When In2PtCa in Cmcm is calculated with r2SCAN, the ρλ product along the least favorable axis is 22.2 ×10⁻¹⁶ Ω m².
When Ni5BaAs2 in Immm is calculated with r2SCAN, the ρλ product along the least favorable axis is 24.7 ×10⁻¹⁶ Ω m² and the degree of spin polarization of the current is 25 %.